hexagonal Rh6CaAs4 [#187]; r2SCAN; incompressibility: 186 GPa